Relaxed structures from a DFT study of interstitial Na at the Cd core of the Frank partial of interstitial type in CdTe (F-43m)

They can include metastable forms and reference structures, such as a clean host or a free molecule. Learned potentials proposed many of the starting structures, and made any amorphous part.

The defect in the dipole's cell (Cd312NaTe312, charge +3), relaxed in r2SCAN:
625
Lattice="24.1519 -24.6526 0.0031 23.9229 24.6526 -0.1369 0 0 18.5481" pbc="T T T"
Te 33.374 -8.529 -0.056
Cd 39.009 -4.963 -0.092
Te 28.127 -4.255 -0.053
Te 30.917 -0.522 -0.069
Cd 25.377 0.463 -0.054
Te 25.326 3.311 -0.067
Cd 28.03 4.249 -0.081
Cd 35.872 5.252 -0.064
Te 19.879 7.123 -0.067
Te 28.058 7.1 -0.095
Cd 22.601 7.996 -0.083
Cd 38.517 9.34 -0.121
Te 22.695 10.848 -0.094
Te 14.654 11.609 -0.058
Cd 17.433 12.147 -0.081
Cd 27.909 -18.446 -0.024
Te 27.919 -15.627 -0.025
Cd 30.612 -14.79 -0.021
Te 14.704 -12.489 0.015
Te 30.631 -11.967 -0.03
Te 22.641 -11.836 -0.025
Cd 33.4 -11.404 -0.038
Cd 17.278 -11.236 -0.006
Cd 25.307 -10.858 -0.031
Te 17.382 -8.396 -0.007
Cd 12.075 -8.14 0.019
Cd 36.175 -8.125 -0.016
Te 25.35 -8.015 -0.037
Cd 19.961 -7.16 -0.026
Cd 28.042 -7.111 -0.032
Te 12.244 -5.317 0.046
Te 36.155 -5.203 -0.006
Cd 6.778 -5.089 0.013
Te 19.997 -4.302 -0.027
Cd 30.847 -3.412 0.007
Cd 22.667 -3.306 -0.04
Te 6.716 -2.272 0.005
Cd 4.06 -1.384 0.004
Te 22.662 -0.451 -0.05
Cd 17.081 0.301 -0.035
Te 17.032 3.313 0.017
Te 33.547 3.5 -0.038
Cd 19.757 4.239 -0.043
Te 11.862 8.542 0.021
Cd 14.703 8.731 -0.037
Cd 11.826 5.78 0.295
Cd 36.93 -0.296 0.37
Cd 37.857 2.108 1.353
Te 8.039 1.564 2.01
Cd 13.691 -1.011 2.092
Te 40.283 -5.869 2.227
Te 16.029 -4.667 2.24
Te 43.122 -2.391 2.156
Cd 40.529 -1.427 2.205
Cd 8.071 -1.232 2.229
Te 34.837 -0.994 2.217
Te 40.439 1.362 2.213
Cd 5.333 2.389 2.187
Cd 45.454 2.382 2.178
Te 29.441 3.324 2.25
Te 12.866 4.097 2.236
Cd 40.02 5.82 2.187
Te 23.976 7.07 2.236
Te 32.09 7.267 2.224
Cd 26.671 8.023 2.222
Cd 34.525 8.786 2.191
Te 26.747 10.87 2.209
Te 18.66 11.059 2.242
Te 34.685 11.611 2.199
Cd 21.392 11.837 2.226
Cd 29.403 11.919 2.2
Te 21.436 14.679 2.21
Te 29.477 14.768 2.189
Cd 24.129 15.588 2.2
Cd 16.12 15.947 2.227
Cd 32.061 15.986 2.181
Te 24.126 18.423 2.185
Cd 18.896 19.446 2.188
Cd 26.779 19.42 2.184
Cd 24.125 23.223 2.177
Te 24.16 -23.264 2.294
Te 21.367 -19.462 2.314
Te 29.186 -19.449 2.28
Cd 23.999 -18.434 2.304
Te 16.039 -16.037 2.325
Te 31.919 -15.765 2.286
Te 23.954 -15.611 2.297
Cd 18.645 -14.88 2.312
Cd 26.613 -14.651 2.289
Te 34.692 -12.382 2.307
Te 18.676 -12.057 2.31
Te 26.629 -11.82 2.288
Cd 13.307 -11.713 2.339
Cd 29.326 -10.966 2.285
Cd 21.29 -10.92 2.297
Te 37.464 -9.127 2.299
Te 21.335 -8.077 2.292
Te 29.361 -8.123 2.277
Cd 15.969 -7.521 2.282
Cd 32.107 -7.447 2.268
Cd 23.999 -7.08 2.288
Te 8.242 -5.839 2.303
Te 32.129 -4.556 2.274
Te 24.061 -4.23 2.274
Cd 34.883 -3.95 2.297
Cd 18.589 -3.398 2.293
Cd 26.754 -3.309 2.272
Te 2.834 -2.398 2.329
Te 18.537 -0.515 2.29
Te 26.808 -0.455 2.261
Cd 21.238 0.463 2.267
Cd 29.516 0.471 2.263
Te 21.183 3.324 2.273
Cd 23.912 4.22 2.257
Cd 32.083 4.393 2.255
Cd 15.656 4.565 2.26
Te 37.403 4.667 2.264
Cd 7.687 6.077 2.281
Te 15.85 7.487 2.272
Cd 18.602 8.194 2.253
Cd 13.352 12.647 2.27
Te 13.445 -8.882 2.363
Cd 10.818 -4.579 2.357
Te 10.886 -1.74 2.437
Cd 10.535 9.437 2.374
Cd 36.928 -0.078 4.03
Te 38.949 -2.08 4.439
Cd 38.901 -4.901 4.497
Cd 44.385 -1.444 4.49
Te 3.963 1.445 4.495
Te 44.246 1.361 4.521
Cd 8.937 2.359 4.541
Te 41.386 5.067 4.53
Cd 11.781 5.443 4.452
Te 28.048 7.103 4.547
Te 35.959 8.016 4.495
Cd 30.696 8.167 4.544
Cd 38.526 9.321 4.505
Te 22.704 10.846 4.538
Te 30.768 11.027 4.527
Cd 25.393 11.793 4.529
Cd 33.287 12.393 4.52
Te 25.456 14.637 4.512
Cd 20.147 15.66 4.528
Cd 28.114 15.654 4.507
Te 20.158 18.489 4.513
Te 28.129 18.492 4.489
Cd 22.846 19.397 4.505
Te 22.852 22.229 4.491
Cd 25.464 -22.245 4.572
Te 25.283 -19.422 4.615
Cd 20.089 -18.525 4.646
Cd 27.926 -18.452 4.602
Te 20.017 -15.72 4.634
Te 27.914 -15.631 4.603
Cd 30.601 -14.788 4.586
Cd 22.649 -14.655 4.622
Te 14.715 -12.506 4.644
Te 30.627 -11.964 4.601
Te 22.648 -11.826 4.619
Cd 33.387 -11.363 4.625
Cd 17.276 -11.216 4.619
Cd 25.316 -10.851 4.612
Te 33.359 -8.508 4.6
Te 17.365 -8.375 4.6
Te 25.365 -8.009 4.605
Cd 36.137 -8.039 4.595
Cd 19.957 -7.174 4.612
Cd 28.06 -7.109 4.602
Cd 6.82 -5.062 4.604
Te 36.088 -5.139 4.587
Te 20.005 -4.315 4.594
Te 28.136 -4.252 4.59
Cd 14.71 -3.909 4.629
Cd 30.862 -3.432 4.596
Cd 22.672 -3.307 4.591
Te 6.845 -2.232 4.572
Cd 4.166 -1.369 4.605
Te 22.67 -0.453 4.578
Te 30.938 -0.532 4.577
Cd 17.124 0.396 4.615
Cd 25.382 0.461 4.58
Cd 41.624 2.289 4.602
Te 25.328 3.31 4.576
Te 16.983 3.351 4.577
Te 33.559 3.414 4.551
Cd 19.736 4.236 4.582
Cd 28.029 4.253 4.573
Te 8.968 5.165 4.606
Cd 35.833 5.21 4.613
Te 19.879 7.12 4.57
Cd 22.602 7.993 4.557
Te 11.844 8.295 4.627
Cd 14.653 8.696 4.579
Te 14.617 11.569 4.595
Cd 17.396 12.124 4.56
Te 17.396 14.969 4.556
Te 9.514 -9.431 4.655
Cd 12.047 -8.08 4.68
Te 14.591 -1.053 4.684
Cd 33.584 0.516 4.672
Te 12.152 -5.249 4.751
Te 11.682 1.762 4.934
Cd 11.541 -1.099 5.07
Cd 37.591 2.207 5.259
Cd 40.501 -1.375 6.685
Te 40.235 -5.808 6.823
Cd 43.003 -5.201 6.818
Te 43.075 -2.378 6.808
Te 7.64 1.404 6.81
Te 40.078 1.377 6.805
Cd 45.504 2.373 6.836
Cd 39.939 5.806 6.825
Te 32.103 7.224 6.848
Cd 34.526 8.762 6.81
Te 34.689 11.587 6.829
Cd 29.395 11.926 6.845
Te 21.448 14.666 6.834
Te 29.465 14.772 6.835
Cd 24.137 15.586 6.829
Cd 32.044 16 6.841
Te 24.151 18.423 6.81
Cd 26.806 19.423 6.804
Cd 24.188 23.25 6.757
Te 24.223 -23.239 6.922
Te 29.192 -19.4 6.935
Cd 24.015 -18.433 6.937
Te 31.907 -15.715 6.918
Te 23.969 -15.61 6.937
Cd 18.626 -14.878 6.945
Cd 26.631 -14.648 6.929
Te 34.702 -12.416 6.92
Te 18.662 -12.052 6.941
Te 26.645 -11.815 6.927
Cd 29.343 -10.951 6.921
Cd 21.281 -10.922 6.938
Te 37.441 -9.08 6.911
Te 21.333 -8.077 6.931
Te 29.387 -8.105 6.915
Cd 15.995 -7.585 6.945
Cd 32.125 -7.369 6.915
Cd 24 -7.078 6.922
Te 16.112 -4.737 6.927
Te 32.182 -4.484 6.903
Te 24.054 -4.228 6.914
Cd 34.952 -3.852 6.899
Cd 18.632 -3.383 6.912
Cd 26.751 -3.31 6.91
Te 2.888 -2.39 6.907
Te 35.028 -0.862 6.853
Te 18.578 -0.507 6.911
Te 26.802 -0.457 6.902
Cd 21.266 0.469 6.898
Cd 29.516 0.451 6.904
Cd 5.033 2.443 6.895
Te 21.171 3.329 6.901
Te 29.456 3.31 6.881
Cd 23.9 4.222 6.889
Cd 32.121 4.337 6.882
Te 37.391 4.508 6.873
Cd 7.706 6.143 6.913
Te 23.976 7.072 6.877
Te 15.825 7.465 6.908
Cd 26.669 8.027 6.867
Cd 18.597 8.18 6.889
Cd 10.543 9.383 6.916
Te 26.742 10.873 6.852
Te 18.658 11.041 6.871
Cd 21.393 11.824 6.855
Cd 13.346 12.692 6.908
Cd 16.093 16.004 6.858
Te 21.388 -19.47 6.961
Te 16.02 -16.049 6.965
Cd 13.308 -11.735 6.956
Te 13.456 -8.908 6.973
Te 8.178 -5.826 6.962
Cd 8.081 -1.402 6.963
Cd 15.912 4.51 6.97
Cd 10.711 -4.505 7.092
Te 12.982 4.698 7.104
Te 10.758 -1.731 7.599
Te 11.991 2.12 7.642
Cd 37.362 0.2 8.165
Te 14.556 -0.907 8.82
Cd 9.198 2.525 8.806
Cd 44.485 -1.393 9.043
Cd 38.912 -4.853 9.129
Te 44.127 1.385 9.116
Cd 41.439 2.219 9.135
Te 41.36 5.018 9.136
Te 35.964 7.995 9.112
Cd 38.515 9.335 9.142
Cd 20.174 15.664 9.147
Te 20.181 18.49 9.107
Te 28.087 18.482 9.143
Cd 22.861 19.413 9.117
Te 22.929 22.245 9.077
Te 30.642 -11.947 9.242
Cd 33.41 -11.37 9.237
Cd 25.313 -10.856 9.243
Te 33.379 -8.5 9.225
Te 25.367 -8.013 9.238
Cd 36.146 -7.973 9.214
Cd 19.959 -7.161 9.249
Cd 28.063 -7.109 9.23
Te 36.1 -5.059 9.236
Te 19.995 -4.302 9.247
Te 28.142 -4.253 9.224
Cd 14.691 -3.747 9.162
Cd 30.859 -3.399 9.201
Cd 22.665 -3.306 9.234
Te 39.07 -2.018 9.184
Te 22.665 -0.45 9.227
Te 30.957 -0.517 9.217
Cd 17.079 0.299 9.24
Cd 33.682 0.375 9.165
Cd 25.383 0.46 9.225
Te 3.885 1.432 9.248
Te 25.322 3.309 9.206
Te 33.571 3.347 9.177
Cd 19.756 4.236 9.233
Cd 28.025 4.246 9.192
Cd 35.79 5.195 9.201
Te 9.055 5.264 9.221
Te 19.879 7.12 9.208
Te 28.058 7.098 9.18
Cd 22.599 7.996 9.194
Cd 30.711 8.16 9.163
Cd 14.704 8.736 9.237
Te 22.695 10.848 9.18
Te 30.774 11.019 9.157
Te 14.656 11.614 9.211
Cd 25.382 11.792 9.169
Cd 17.435 12.148 9.187
Cd 33.309 12.355 9.167
Te 25.437 14.635 9.157
Te 17.42 14.988 9.153
Cd 28.093 15.646 9.152
Cd 25.406 -22.232 9.284
Te 25.275 -19.409 9.266
Cd 20.061 -18.547 9.271
Cd 27.917 -18.435 9.256
Te 19.999 -15.737 9.261
Te 27.925 -15.616 9.253
Cd 30.617 -14.77 9.251
Cd 22.633 -14.671 9.252
Te 14.697 -12.493 9.287
Te 22.647 -11.838 9.251
Cd 17.273 -11.239 9.267
Te 9.525 -9.463 9.286
Te 17.38 -8.399 9.266
Cd 12.074 -8.144 9.305
Te 12.243 -5.32 9.326
Cd 6.775 -5.085 9.293
Te 6.711 -2.269 9.279
Cd 4.052 -1.383 9.271
Te 17.031 3.311 9.292
Te 11.864 8.544 9.298
Cd 11.829 5.782 9.569
Cd 37.434 2.237 9.894
Cd 40.904 -1.349 11.33
Te 8.051 1.564 11.284
Te 40.296 -5.861 11.391
Te 43.372 -2.441 11.424
Cd 13.685 -1.015 11.367
Cd 32.097 4.36 11.447
Cd 39.937 5.797 11.426
Cd 18.902 19.402 11.438
Cd 24.119 23.232 11.444
Te 37.468 -9.09 11.5
Cd 32.139 -7.387 11.542
Te 16.029 -4.675 11.515
Te 32.172 -4.492 11.518
Te 24.062 -4.231 11.546
Cd 34.903 -3.774 11.521
Cd 26.754 -3.306 11.538
Cd 8.065 -1.232 11.506
Te 26.823 -0.454 11.537
Cd 21.236 0.463 11.54
Cd 29.544 0.454 11.543
Te 40.063 1.343 11.508
Cd 5.35 2.394 11.459
Cd 45.387 2.37 11.45
Te 21.183 3.323 11.549
Te 29.445 3.312 11.506
Te 12.867 4.098 11.511
Cd 23.914 4.22 11.532
Te 37.376 4.522 11.468
Cd 15.656 4.565 11.534
Te 23.976 7.07 11.512
Te 32.114 7.236 11.471
Te 15.852 7.487 11.544
Cd 26.671 8.023 11.496
Cd 18.604 8.193 11.527
Cd 34.591 8.699 11.485
Te 26.743 10.87 11.485
Te 18.662 11.057 11.511
Te 34.711 11.538 11.477
Cd 21.394 11.838 11.499
Cd 29.398 11.919 11.475
Cd 13.356 12.675 11.526
Te 21.436 14.681 11.479
Te 29.471 14.768 11.465
Cd 24.125 15.598 11.473
Cd 16.128 15.953 11.478
Cd 32.054 15.989 11.464
Te 24.114 18.435 11.455
Cd 26.769 19.425 11.459
Te 24.103 -23.259 11.564
Te 21.358 -19.467 11.596
Te 29.197 -19.445 11.555
Cd 23.992 -18.431 11.582
Te 16.013 -16.057 11.591
Te 31.927 -15.753 11.556
Te 23.953 -15.608 11.576
Cd 18.622 -14.895 11.581
Cd 26.614 -14.641 11.565
Te 34.699 -12.362 11.582
Te 18.669 -12.069 11.58
Te 26.643 -11.809 11.563
Cd 13.309 -11.734 11.622
Cd 21.282 -10.927 11.567
Cd 29.341 -10.941 11.557
Te 13.448 -8.901 11.641
Te 21.334 -8.082 11.563
Te 29.394 -8.096 11.551
Cd 15.968 -7.53 11.558
Cd 23.998 -7.082 11.553
Te 8.237 -5.837 11.582
Cd 10.815 -4.581 11.636
Cd 18.587 -3.401 11.568
Te 2.828 -2.392 11.6
Te 34.985 -0.798 11.561
Cd 37.786 -0.594 11.553
Te 18.535 -0.518 11.564
Cd 7.696 6.088 11.554
Cd 10.541 9.455 11.648
Te 10.88 -1.743 11.714
Te 39.209 -2.042 13.641
Cd 39.1 -4.857 13.705
Cd 11.785 5.447 13.726
Cd 25.467 -22.246 13.816
Cd 36.21 -8.061 13.823
Te 36.198 -5.104 13.788
Cd 30.847 -3.379 13.78
Te 6.831 -2.228 13.846
Cd 44.444 -1.391 13.824
Te 22.669 -0.454 13.849
Cd 25.38 0.462 13.841
Cd 33.679 0.561 13.839
Te 3.963 1.446 13.756
Te 44.098 1.389 13.77
Cd 41.428 2.287 13.83
Cd 8.945 2.363 13.814
Te 25.338 3.312 13.846
Te 33.476 3.439 13.799
Cd 28.045 4.25 13.834
Cd 35.847 4.999 13.836
Te 41.317 5.069 13.776
Te 19.879 7.122 13.846
Te 28.058 7.1 13.813
Te 36.01 7.856 13.778
Cd 22.602 7.995 13.832
Cd 30.714 8.152 13.79
Cd 14.655 8.7 13.846
Cd 38.516 9.281 13.791
Te 22.701 10.849 13.815
Te 30.774 11.015 13.789
Te 14.619 11.576 13.849
Cd 25.389 11.796 13.803
Cd 17.4 12.121 13.826
Cd 33.301 12.368 13.777
Te 25.447 14.641 13.786
Te 17.401 14.968 13.808
Cd 20.156 15.656 13.803
Cd 28.106 15.656 13.782
Te 20.156 18.484 13.786
Te 28.118 18.494 13.763
Cd 22.838 19.408 13.781
Te 22.889 22.241 13.785
Te 25.29 -19.422 13.882
Cd 20.035 -18.54 13.909
Cd 27.932 -18.445 13.872
Te 19.991 -15.732 13.906
Te 27.924 -15.624 13.874
Cd 30.613 -14.772 13.855
Cd 22.625 -14.665 13.893
Te 14.718 -12.54 13.922
Te 30.647 -11.946 13.871
Te 22.638 -11.834 13.889
Cd 33.406 -11.327 13.898
Cd 17.272 -11.232 13.893
Cd 25.306 -10.856 13.879
Te 9.52 -9.453 13.921
Te 33.405 -8.459 13.877
Te 17.365 -8.388 13.873
Te 25.358 -8.012 13.873
Cd 19.955 -7.179 13.882
Cd 28.052 -7.105 13.855
Cd 6.808 -5.057 13.878
Te 20.005 -4.32 13.867
Te 28.136 -4.248 13.86
Cd 14.71 -3.915 13.902
Cd 22.671 -3.309 13.861
Cd 4.149 -1.369 13.885
Te 30.997 -0.504 13.861
Cd 17.122 0.395 13.888
Te 16.985 3.351 13.851
Cd 19.737 4.237 13.858
Te 8.973 5.168 13.879
Te 11.846 8.3 13.898
Cd 12.048 -8.09 13.952
Te 12.153 -5.258 14.024
Te 14.591 -1.059 13.957
Te 11.689 1.764 14.209
Cd 11.543 -1.096 14.344
Na 37.141 -2.64 15.866
Cd 45.51 2.373 16.02
Cd 34.572 8.722 16.05
Te 40.262 -5.842 16.087
Te 43.113 -2.387 16.096
Cd 40.577 -1.306 16.086
Cd 29.503 0.454 16.147
Te 7.642 1.405 16.077
Cd 39.904 5.731 16.13
Te 23.981 7.072 16.149
Te 32.105 7.252 16.116
Cd 26.676 8.025 16.133
Te 26.744 10.871 16.121
Te 18.654 11.047 16.146
Te 34.703 11.555 16.083
Cd 21.39 11.827 16.133
Cd 29.4 11.917 16.107
Te 21.441 14.67 16.118
Te 29.465 14.766 16.102
Cd 24.132 15.588 16.106
Cd 16.111 15.962 16.124
Cd 32.041 15.998 16.097
Te 24.141 18.425 16.087
Cd 18.875 19.443 16.103
Cd 26.798 19.422 16.083
Cd 24.182 23.248 16.082
Te 24.227 -23.241 16.161
Te 21.371 -19.471 16.208
Te 29.192 -19.402 16.204
Cd 24.001 -18.442 16.196
Te 31.906 -15.716 16.188
Te 23.956 -15.62 16.203
Cd 18.593 -14.904 16.222
Cd 26.619 -14.67 16.198
Te 34.703 -12.417 16.188
Te 18.653 -12.072 16.216
Te 26.619 -11.838 16.197
Cd 13.312 -11.747 16.228
Cd 29.318 -11.007 16.194
Cd 21.27 -10.932 16.209
Te 37.456 -9.104 16.17
Te 13.46 -8.918 16.243
Te 29.312 -8.159 16.187
Te 21.326 -8.085 16.203
Cd 15.997 -7.589 16.217
Cd 32.03 -7.483 16.192
Cd 23.991 -7.082 16.191
Te 8.176 -5.828 16.227
Cd 34.723 -4.922 16.166
Te 16.114 -4.741 16.2
Te 32.014 -4.556 16.166
Te 24.052 -4.231 16.186
Cd 18.633 -3.385 16.184
Cd 26.745 -3.305 16.176
Te 2.883 -2.392 16.196
Cd 8.078 -1.402 16.233
Te 18.578 -0.509 16.183
Te 26.794 -0.454 16.167
Te 35.249 -0.151 16.196
Cd 21.265 0.47 16.168
Te 40.103 1.403 16.153
Cd 5.033 2.441 16.158
Te 21.176 3.33 16.175
Te 29.456 3.314 16.157
Cd 23.907 4.222 16.159
Cd 32.11 4.378 16.169
Cd 15.912 4.512 16.242
Te 37.322 4.453 16.19
Cd 7.705 6.141 16.185
Te 15.824 7.469 16.179
Cd 18.596 8.184 16.163
Cd 10.541 9.379 16.187
Cd 13.352 12.664 16.172
Te 15.998 -16.104 16.253
Cd 10.709 -4.505 16.36
Te 12.982 4.7 16.378
Te 10.755 -1.732 16.87
Cd 37.338 1.756 16.939
Te 11.991 2.123 16.919
Te 14.558 -0.904 18.091
Cd 9.191 2.524 18.081
Cd 33.508 0.614 18.343
Cd 14.692 -3.745 18.431
Te 39.045 -2.122 18.377
Cd 44.434 -1.426 18.402
Te 44.286 1.372 18.361
Cd 41.643 2.238 18.37
Te 41.387 5.032 18.413
Te 35.95 8.058 18.422
Cd 30.71 8.164 18.435
Te 30.775 11.023 18.428
Cd 25.385 11.789 18.44
Cd 33.309 12.363 18.401
Te 25.439 14.632 18.428
Te 17.414 14.99 18.445
Cd 28.097 15.639 18.422
Cd 20.169 15.671 18.435
Te 20.173 18.497 18.413
Te 28.09 18.475 18.414
Cd 22.862 19.404 18.405
Te 22.894 22.235 18.385
Cd 25.402 -22.235 18.532
Te 25.265 -19.413 18.526
Cd 20.077 -18.53 18.533
Te 20.005 -15.724 18.531
Cd 22.639 -14.666 18.523
Te 9.525 -9.456 18.542
Te 3.885 1.431 18.51
Te 9.052 5.263 18.495
